First-principles data

When the gas-phase reaction WO3 → WO2 + O is calculated with ωB97M(2)//PBE0-D3(BJ) (remark: not checked against measurements), the ΔH_298K of reaction is 594.5 kJ mol⁻¹.
We ran PW6B95-D3(BJ)//ωB97X-D3(BJ) on the gas-phase reaction Hf(MeCp)2(CH3)2 + SiH3NHSiH3 → Hf(N(SiH3)2)(MeCp)(CH3)2 + MeCpH (second reactant: a molecular model of an imide bridge; surface modeled: silicon nitride; MeCpH: 1-methylcyclopentadiene) (remark: not checked against measurements) and found that its 298 K reaction enthalpy is 66.7 kJ mol⁻¹.
When the gas-phase reaction SiCl(CH3)3 + Si(OH)(OSiH3)3 → Si(CH3)3(OSi(OSiH3)3) + HCl (second reactant: a molecular model of a lone silanol; surface modeled: silica) is calculated with r2SCAN-D4//ωB97X-D3(BJ) (remark: not checked against measurements), the 298 K reaction enthalpy is -19.0 kJ mol⁻¹.
When the gas-phase reaction AuMe3(PMe3) + NH3 → AuMe2(NH2)(PMe3) + CH4 is calculated with CCSD(T)//PBE0-D3(BJ) (remark: not checked against measurements), the ΔH_298K for the reaction is -6.9 kJ mol⁻¹.
We ran ωB97M(2)//PBE0-D3(BJ) on the gas-phase reaction NiCl2 + SiH4 → NiHCl + SiH3Cl (remark: not checked against measurements; the program warned about an electronic state) and found that its ΔH_298K for the reaction is 68.7 kJ mol⁻¹.
We ran ωB97M-V//ωB97X-D3(BJ) on the gas-phase metathesis of WF6 with SiH3N(CH3)2 to form W(N(CH3)2)F5 and SiH3F (remark: not checked against measurements) and found that its 298 K reaction enthalpy is -58.2 kJ mol⁻¹, its ΔG_rxn (100 °C, 1 bar) is -60.3 kJ mol⁻¹, its ΔG_rxn (200 °C, 1 bar) is -60.1 kJ mol⁻¹, its ΔG_rxn (300 °C, 1 bar) is -59.7 kJ mol⁻¹ and its ΔG_rxn (400 °C, 1 bar) is -59.3 kJ mol⁻¹.
We ran PW6B95-D3(BJ)//ωB97X-D3(BJ) on the gas-phase reaction H2O + cyclo[CH2SiH2CH2SiH2] → CH3SiH2CH2SiH2OH (second reactant: a molecular model of a carbosilane ring of two Si; surface modeled: a low-k organosilicate) (remark: not checked against measurements) and found that its 298 K reaction enthalpy is -166.4 kJ mol⁻¹.
When the gas-phase oxidative addition Rh(hfac)(CO) + NH3 → RhH(hfac)(NH2)(CO) (hfac: hexafluoroacetylacetonate) is calculated with PBE0-D3(BJ)//ωB97X-D3(BJ) (remark: the same calculation in ωB97M-V missed its lab check on transition metals' reaction enthalpies), the 298 K reaction enthalpy is -38.6 kJ mol⁻¹.
We ran PBE0-D3(BJ) on the gas-phase reaction GeH3F → GeH2 + HF (remark: not checked against measurements) and found that its ΔH_298K for the reaction is 202.1 kJ mol⁻¹ and its molar reaction entropy Δ_rS_m at 298 K and 1 bar is 142 J/(mol K).
When the gas-phase reaction Ir(MeCp)(cod) → Ir(cod) + MeCp (cod: 1,5-cyclooctadiene) is calculated with optB88-vdW//PBE0-D3(BJ) (remark: not checked against measurements), the ΔH_298K of reaction is 420.8 kJ mol⁻¹.
When the gas-phase reaction Pt(CH3)2(cod) → Pt(cyclo[CH2CH2CHCHCH2CHCHCH])(CH3) + CH4 (cod: 1,5-cyclooctadiene) is calculated with RPBE//PBE0-D3(BJ) (remark: not checked against measurements), the ΔH_298K of reaction is 54.2 kJ mol⁻¹.
We ran r2SCAN-D4//PBE0-D3(BJ) on the gas-phase reaction Al(N(CH3)2)(C2H5)2 → Al(N(CH3)2)(C2H5)(CH2) + CH3 (remark: not checked against measurements) and found that its ΔH_298K of reaction is 306.9 kJ mol⁻¹.
We ran CCSD(T)//PBE0-D3(BJ) on the gas-phase reaction TaCl5 + SiH4 → TaHCl4 + SiH3Cl (remark: not checked against measurements) and found that its ΔH_298K for the reaction is 36.4 kJ mol⁻¹.
When TaBr5 + BH3 → TaHBr4 + BH2Br (gas-phase ligand exchange) is calculated with PBE0-D3(BJ)//ωB97X-D3(BJ) (remark: not checked against measurements), the 298 K reaction enthalpy is 22.0 kJ mol⁻¹.
We ran r2SCAN-D4//PBE0-D3(BJ) on the gas-phase reaction WO2Cl2 + SiH4 → WO2HCl + SiH3Cl (remark: not checked against measurements) and found that its ΔH_298K for the reaction is 51.4 kJ mol⁻¹.
When the gas-phase oxygen transfer Ir(EtCp) + N2O → IrO(EtCp) + N2 is calculated with CCSD(T)//ωB97X-D3(BJ) (remark: the same calculation in ωB97M-V missed its lab check on transition metals' reaction enthalpies; strong spin-orbit coupling is left out), the 298 K reaction enthalpy is -535.3 kJ mol⁻¹.
When the gas-phase oxidative addition Ru(C6H6) + SiH2Cl2 → Ru(SiH2Cl)(C6H6)Cl is calculated with CCSD(T)//ωB97X-D3(BJ) (ωB97X-V for some structures) (remark: the same calculation in ωB97M-V missed its lab check on transition metals' reaction enthalpies), the 298 K reaction enthalpy is -212.8 kJ mol⁻¹.
We ran PBE0-D3(BJ) on the gas-phase reaction Al(CH3)I2 → Al(CH3)I + I (remark: not checked against measurements) and found that its ΔH_298K of reaction is 332.8 kJ mol⁻¹ and its ΔrS at 298 K, 1 bar is 140 J/(mol K).
We ran r2SCAN-D4//PBE0-D3(BJ) on the gas-phase reaction AlH2(NiPr2) → AlH3 + iPrN=CMe2 (remark: not checked against measurements) and found that its ΔH_298K for the reaction is 160.4 kJ mol⁻¹.
We ran optB88-vdW//PBE0-D3(BJ) on the gas-phase reaction Zr(CH3O)(MeCp)2(CH3) → Zr(cyclo[C(CH2)CHCHCHCH])(MeCp)(CH3) + CH3OH (remark: not checked against measurements) and found that its ΔH_298K of reaction is 228.2 kJ mol⁻¹.
When the gas-phase oxidative addition IrCp(CO) + SiH4 → IrH(SiH3)Cp(CO) is calculated with CCSD(T)//ωB97X-D3(BJ) (remark: the same calculation in ωB97M-V missed its lab check on transition metals' reaction enthalpies; strong spin-orbit coupling is left out), the 298 K reaction enthalpy is -305.0 kJ mol⁻¹.
We ran optB88-vdW//PBE0-D3(BJ) on the gas-phase reaction SiCl3N(C(CH3)(NCH3))(CH3) → SiCl3N(C(CH3)(N))(CH3) + CH3 (remark: not checked against measurements) and found that its ΔH_298K of reaction is 348.4 kJ mol⁻¹.
We ran ωB97M-V//PBE0-D3(BJ) on the gas-phase reaction S(OiPr)2 → S(OH)(OiPr) + propene (remark: not checked against measurements) and found that its ΔH_298K for the reaction is 76.6 kJ mol⁻¹, its Gibbs free energy of reaction at 298 K and 1 bar is 20 kJ mol⁻¹, its Gibbs free energy of reaction at 500 K and 1 bar is -20 kJ mol⁻¹ and its Gibbs free energy of reaction at 700 K and 1 bar is -59 kJ mol⁻¹.
We ran r2SCAN-D4//PBE0-D3(BJ) on the gas-phase reaction CH2CHCHCH2 → CH2CHCCH2 + H and found that its ΔH_298K of reaction is 389.2 kJ mol⁻¹.
We ran ωB97M-V//ωB97X-D3(BJ) on the abstraction reaction SiH2(CH3)2 + OH → SiH(CH3)2 + H2O in the gas phase and found that its 298 K reaction enthalpy is -94.1 kJ mol⁻¹, its ΔG_rxn (100 °C, 1 bar) is -100.0 kJ mol⁻¹, its ΔG_rxn (200 °C, 1 bar) is -101.4 kJ mol⁻¹, its ΔG_rxn (300 °C, 1 bar) is -102.8 kJ mol⁻¹ and its ΔG_rxn (400 °C, 1 bar) is -104.0 kJ mol⁻¹.
When the gas-phase reaction Rh(hfac)(CO)2 → Rh(CO)2 + hfac (hfac: hexafluoroacetylacetonate) is calculated with RPBE//PBE0-D3(BJ) (remark: not checked against measurements), the ΔH_298K of reaction is 364.4 kJ mol⁻¹.
When the abstraction reaction SiH2Cl2 + OH → SiHCl2 + H2O in the gas phase is calculated with CCSD(T)//ωB97X-D3(BJ), the 298 K reaction enthalpy is -108.4 kJ mol⁻¹.
We ran PBE0-D3(BJ) on the gas-phase reaction SiH2I2 → SiHI2 + H (remark: not checked against measurements) and found that its ΔH_298K of reaction is 342.2 kJ mol⁻¹ and its ΔrS at 298 K, 1 bar is 124 J/(mol K).
We ran r2SCAN+rVV10//PBE0-D3(BJ) on the gas-phase reaction CH3CHCCCH2 → CH2CHCCCH2 + H and found that its ΔH_298K of reaction is 307.0 kJ mol⁻¹.
We ran CCSD(T)//PBE0-D3(BJ) on the gas-phase reaction MoO2I2 + SiH4 → MoO2HI + SiH3I (remark: not checked against measurements) and found that its ΔH_298K for the reaction is 66.9 kJ mol⁻¹.
We ran ωB97M(2)//PBE0-D3(BJ) on the gas-phase reaction W(OMe)6 + NH3 → W(NH2)(OMe)5 + MeOH (remark: not checked against measurements) and found that its ΔH_298K for the reaction is 50.7 kJ mol⁻¹.
When the gas-phase reaction Hf(CH3O)(MeCp)2(CH3) + Si(OH)(NH2)3 → Hf(OSi(NH2)3)(MeCp)2(CH3) + CH3OH (second reactant: a molecular model of a silanol on nitride; surface modeled: silicon nitride) is calculated with ωB97M-V//ωB97X-D3(BJ) (remark: not checked against measurements), the 298 K reaction enthalpy is -28.0 kJ mol⁻¹, the ΔG_rxn (100 °C, 1 bar) is -16.6 kJ mol⁻¹, the ΔG_rxn (200 °C, 1 bar) is -13.1 kJ mol⁻¹, the ΔG_rxn (300 °C, 1 bar) is -9.3 kJ mol⁻¹ and the ΔG_rxn (400 °C, 1 bar) is -5.5 kJ mol⁻¹.